Calculated properties

DFT-PBEsol run on wurtzite AlP (10-10) surface, 10.0-Å-thick slab finished: E_vac − E_CBM = 3.97 eV
DFT-r2SCAN run on hexagonal InGaAlAs3 (10-10) surface [P6_3mc], 3.5-Å-thick slab finished: E_vac − E_CBM = 3.43 eV
DFT (LDA) run on trigonal HfSSe [P3m1], nanosheet, 2 layers thick (remark: doubtful) finished: E_vac − E_CBM = 5.30 eV
DFT-PBEsol run on orthorhombic PbSn3O8 (010) surface [Cmmm], 10.3-Å-thick slab finished: E_vac − E_CBM = 6.90 eV
DFT-PBE run on CuPt-ordered GaP0.5As0.5 (11-20) surface [R3m], 8.0-Å-thick slab finished: E_vac − E_CBM = 3.97 eV
PBEsol+D3(BJ) run on In2GaAs2Sb [Imm2], (010) surface, 13.1 Å film finished: E_vac − E_CBM = 4.03 eV
DFT-PBE run on rhombohedral ordered Sn0.25Si0.25Ge0.5 (11-20) surface [R3m], 6.2 Å thick hydrogen-passivated film finished: E_vac − E_CBM = 3.23 eV
HSE06@PBE run on CdZnCl4 [C2/m], sheet, 1 layer finished: E_vac − E_CBM = 3.38 eV